Calculated properties

* α-cristobalite SiO2(101) with 4.9 single silanols per nm², reaction O-SiH2(NMe2)* + H2O → O-SiH2(OH)* + HNMe2 (co-reactant's ligand exchange; following O-H* + SiH2(NMe2)2 → O-SiH2(NMe2)* + HNMe2; the grafted Si is bonded to one O of the surface), 1.63 nm² cell: r2SCAN+rVV10 (remark: charges from the smooth valence density) Bader partial charge q of the Si reaction center in the transition state 2.90 e, Bader partial charge q of the N reaction center in the transition state -1.41 e